Computed values

Task: estimate the rev-vdW-DF2//r2SCAN+rVV10 result for the etch step (*Ge)(*Si)SiCl2 → the surface without it + SiCl2(g) (SiCl2 leaving; once the site has reacted with 1 Cl2; Ge in place of one of the site's Si neighbours) on Cl-terminated Si(100)-(2×1), one Cl per dimer atom (1.18 nm² cell) (remark: r2SCAN+rVV10 missed its lab check on desorption; includes the strain of a crowded layer).
Answer: reaction energy (to the separated products) 1.03 eV

Q: What does optB88-vdW//rev-vdW-DF2 give for the elementary step cyclo[CH2CH2CH2CH2CH2CH2CH2CH]* → cyclo[CH2CH2CH2CH2CH2CH2CHCH]* + H* on the Rh(211) surface (remark: not checked against measurements)?
A: The reaction energy (each species adsorbed separately) is -0.58 eV.

Q: What does rev-vdW-DF2 on r2SCAN+rVV10 geometries give for the reaction B-O + HF → B-F + H-O of one molecule with one B-O bond in borosilicate glass (Si30B8O72 model, Si:B = 15:4) (at one 1.36 Å bond picked as typical, with the attacked B bonded to 3 O, and the leaving O to 1 B and 1 Si at an angle of 125° to the bond) (remark: the same calculation in r2SCAN+rVV10 missed its lab check on reaction energies; the glass is a bond-switching model; the attacked bond doesn't fully break)?
A: The reaction energy (from the free gas and the empty glass, negative if favourable) is -0.37 eV.

Task: estimate the optB88-vdW//rev-vdW-DF2 result for the elementary step CH3CH* + O* → CH2CH* + OH* on Pt(111) (remark: not checked against measurements).
Answer: reaction energy (each species adsorbed separately) -0.16 eV

Q: What does RPBE//rev-vdW-DF2 give for dissociation of adsorbed CHNH2 into CNH2* and H* on Si-terminated TaSi2(10-12) (remark: not checked against measurements; the surface itself rearranges)?
A: The reaction energy (each species adsorbed separately) is 0.06 eV.

Q: What does optB88-vdW//rev-vdW-DF2 give for the reaction Ni(Me-amd)2* → Ni(CH3NC(CH3)NCH2)(Me-amd)* + H* on Al/Ni-terminated NiAl(110) (Me-amd: N,N'-dimethylacetamidinate) (remark: this method puts whole depositions too far uphill)?
A: The reaction energy (each species adsorbed separately) is 0.48 eV.

Task: estimate the r2SCAN+rVV10 result for the reaction [C5H7O2]* + HfCp(NMe2)3 → NMe2* + [C5H7O2]Hf(C5H5)(NMe2)2* (HfCp(NMe2)3 = (cyclopentadienyl)tris(dimethylamido)hafnium) at a full inhibitor layer of acetylacetone (enol) (bound by Hacac + OH* → C5H7O2* + H2O; 3.3 per nm²), less one molecule per cell, on amorphous HfO2 with 6.7 OH per nm² (1.19 nm² cell) (remark: not checked against measurements; one patch of a glass that a learned potential made; other bonds change too).
Answer: reaction energy (from the separated reactants to the adsorbed products) -0.02 eV

Task: estimate the HSE06-D3(BJ)//r2SCAN+rVV10 result for the reaction O-H* + MoO2Cl2 → O-MoO2Cl* + HCl at a full inhibitor layer of HCOOH (bound by HCOOH + OH* → CHO2* + H2O; 4.5 per nm²), less one molecule per cell, on a-Al2O3 slab with 7.2 surface OH per nm² (1.11 nm² cell) (remark: not checked against measurements; one patch of a glass that a learned potential made; the slab has a lower form).
Answer: reaction energy (from the separated reactants to the adsorbed products) -0.23 eV and reaction energy (from the separated reactants to the separated products) 0.30 eV

Task: estimate the rev-vdW-DF2 result for H loss from adsorbed Mo(NH) to give MoN* and H* on β-Mo2N(001) with Mo/N termination (remark: this method puts whole depositions too far uphill; the program warned about an electronic state).
Answer: reaction energy (each species adsorbed separately) -0.22 eV

Task: estimate the RPBE//rev-vdW-DF2 result for CCN(ads) → CN(ads) + C(ads) on Al-terminated Al3Ta(110) (remark: not checked against measurements).
Answer: reaction energy (each species adsorbed separately) 1.42 eV

Q: What does r2SCAN+rVV10 give for the reaction Mo(PhEt)2 → Mo(PhEt)* + PhEt (Mo(PhEt)2 = bis(ethylbenzene)molybdenum) on amorphous Si3N4 with surface densities of 4.3 NH2 and 4.3 NH per nm² (1.16 nm² cell) (remark: not checked against measurements; a structure isn't fully relaxed; its edge-sharing tetrahedra may be unusually reactive; one patch of a glass that a learned potential made; the slab has a lower form)?
A: The reaction energy (from the separated reactants to the separated products) is 1.03 eV.

Q: What does optB88-vdW//rev-vdW-DF2 give for the decomposition of surface-bound MoHCl3 to surface-bound MoCl3 and hydrogen adatom on Mo(110) (remark: this method puts whole depositions too far uphill)?
A: The reaction energy (each species adsorbed separately) is 0.51 eV.

Q: What does HSE06-D3(BJ)//r2SCAN+rVV10 give for the reaction O-H* + AlCl3 → O-AlCl2* + HCl (first ligand exchange) on OH-covered wurtzite ZnO(0001) with 5.6 bridging OH groups per nm² (1.08 nm² cell) (remark: not checked against measurements; the polar slab has an unscreened field)?
A: The reaction energy (from the separated reactants to the separated products) is -2.40 eV, the reaction energy (from the separated reactants to the separated products, at the best site found) is -2.44 eV, the reaction energy (from the separated reactants to the adsorbed products, before desorption) is -2.90 eV and the desorption energy of the gaseous product is 0.50 eV.

Task: estimate the optB88-vdW//rev-vdW-DF2 result for the dissociation of adsorbed Al(CH3)2F into adsorbed Al(CH3)F and CH3 on the Al-terminated Al3Ti(110) surface (remark: this method puts whole depositions too far uphill).
Answer: reaction energy (each species adsorbed separately) 0.00 eV

Q: What does r2SCAN+rVV10 give for the reaction SiMe2(NMe2)2 → SiMe2(NMe2)* + NMe2* (SiMe2(NMe2)2 = bis(dimethylamino)dimethylsilane) on bare Co(0001) surface (0.84 nm² cell) (remark: not checked against measurements)?
A: The reaction energy (from the separated reactants to the adsorbed products, with the surface annealed) is -1.49 eV.

Q: What does r2SCAN+rVV10//rev-vdW-DF2 give for the reaction NiCl2* + SiH3* → NiCl* + SiH3Cl* on the Ni/Si-terminated NiSi(111) surface (remark: this method puts whole depositions too far uphill)?
A: The reaction energy (each species adsorbed separately) is 0.74 eV.